Calculated properties

Within rev-vdW-DF2, MoH(CO)2(ads) → Mo(CO)2(ads) + H(ads) on the Mo(110) surface is found to have a length of the breaking Mo-H bond in the transition state of 2.82 angstrom, a ν‡ (magnitude of the imaginary frequency, fixed slab) of 305 cm-1, a net Bader charge of the adsorbate at the transition state of -2.06 e and a zero-point energy contribution to the forward activation barrier of -0.04 eV.